First-principles data

Zn₁₁SnTe₈Se₄ (P1)
functional: r2SCAN+rVV10
bulk modulus B_0: 50 GPa